Calculated properties

## AsB₂InN₂ [Cm, #8]
PBEsol results
volume per atom: 16.1 Å^3/atom

## SSeW, 2D form, uniaxial strain ε_xx = +1%, x ∥ shortest lattice vector
HSE06@PBE results
ionization potential: 5.54 eV

## ScCu2GaO4 [P-3m1], on the lattice of ScCu2InO4
PBE results
remark: without LO-TO splitting
highest optical phonon frequency at Γ: 643 cm⁻¹

## ordered Hf₀.₅Zr₀.₅O₂ [Pmmn, #59]
PBE0@PBE results
calculated bandgap: 6.95 eV

## Br₃Ni [R3̄, #148]
rev-vdW-DF2 results
ρ: 5.063 g/cm3
average nearest-neighbor distance ⟨d_NN⟩: 2.440 Å
unit-cell edge length a: 6.204 Å
c-axis lattice parameter: 17.61 Å
mean distance between the nickel site and the 6 closest atoms: 2.443 Å

## Cl₂N₂SnTi [Pmm2, #25]
LDA results
volume per atom: 17.2 Å^3/atom

## BaO₂STi [Pm, #6]
PBE results
volume per atom: 18.6 Å^3/atom

## Se₄SnZr, 2D form, ε_yy = +4.8%, other strain components zero, y in-plane and ⊥ shortest lattice vector
PBEsol results
average nearest-neighbor distance ⟨d_NN⟩: 2.686 Å
thickness d from the bottommost to the topmost atom: 3.121 Å
minimum distance from Se to its nearest neighbors: 2.676 Å
longest Se–neighbour distance in the first coordination sphere: 2.842 Å

## HfO₆Pb₂Sn [Amm2, #38]
PBEsol results
volume per atom: 13.9 Å^3/atom

## MoNbV₄ [F4̄3m, #216]
PET-OMAD-S (machine-learned potential) results
Voigt–Reuss–Hill shear modulus: 48.68 GPa
polycrystalline Young's modulus (Hill): 134.4 GPa
C11: 262.3 GPa
C12: 150.4 GPa
C44: 44.35 GPa

## Lu₃Sc₅Te [P6̄2m, #189]
r2SCAN results
calculated bandgap: 0.00 eV

## Al4PAs3 [Cm]
rSCAN results
formation energy per atom: -0.67 eV per atom

## Ag6AlBi [Pmm2]
r2SCAN results
DOS near E_F (about ±0.2 eV): 0.271 states/eV per atom

## Ag₂NiSn [Pm, #6], under biaxial strain of +1.5% in the (001) plane
PBEsol results
DOS near E_F (about ±0.2 eV): 0.424 states/eV per atom
energy difference ΔE with respect to the unstrained lattice: 3.025 meV atom⁻¹
mean in-plane normal stress in the tension-positive convention: 1.994 GPa

## TaVRu2 [P4/mmm], -0.75% biaxial strain in the (001) plane
PBEsol results
DOS near E_F (about ±0.2 eV): 0.908 states/eV per atom
average Fermi velocity: 3.724 10⁵ m/s
energy difference ΔE with respect to the unstrained lattice: 1.575 meV atom⁻¹
mean in-plane normal stress in the tension-positive convention: -2.588 GPa

## ordered Mg₀.₅Zn₀.₅O [R3̄m, #166], under uniaxial strain of +3% in the [112̄0] direction
r2SCAN results
lowest zone-centre optic mode frequency (negative when imaginary): 103.6 cm⁻¹
mean electronic dielectric constant ε_∞: 3.786
zero-frequency electronic refractive index (directional average): 1.946

## ordered Si₀.₅Ge₀.₅ [Imm2, #44]
B3PW91 results
calculated direct gap E_g,dir: 1.187 eV

## Ga2PSb [P3m1], -2% biaxial strain in the (0001) plane
PBE results
unit-cell edge length a: 4.049 Å
c-axis lattice parameter: 6.886 Å
ρ: 4.963 g/cm3
average nearest-neighbor distance ⟨d_NN⟩: 2.449 Å
minimum distance from P to its nearest neighbors: 2.386 Å
longest P–neighbour distance in the first coordination sphere: 2.450 Å

## L10 iron palladium, antiferromagnetic order between adjacent (110) planes
PBEsol results
volume per atom: 13.2 Å^3/atom

## ordered W₀.₅Mo₀.₅O₃, 2D form
PBE results
unit-cell edge length a: 3.709 Å
lattice parameter b: 3.862 Å
average nearest-neighbor distance ⟨d_NN⟩: 1.774 Å
thickness d from the bottommost to the topmost atom: 6.405 Å
minimum distance from O to its nearest neighbors: 1.671 Å

## B4 magnesium selenide
SevenNet-0 (machine-learned potential) results
volume per atom: 27.0 Å^3/atom

## CoIrNi₂Si₄ [Pm, #6], under biaxial strain of -1.2% in the (001) plane
PET-OMat-S (machine-learned potential) results
volume per atom: 12.5 Å^3/atom

## CoFe₂Mn [C2/m, #12], -3.6% [100] uniaxial strain, lateral dimensions fixed
MEAM (force field) results
energy difference ΔE with respect to the unstrained lattice: 16.83 meV atom⁻¹
axial stress under uniaxial loading (tensile positive): -13.47 GPa

## InGa3Al2P6 [P-4m2], -3% biaxial strain in the (110) plane
PBEsol results
volume per atom: 20.4 Å^3/atom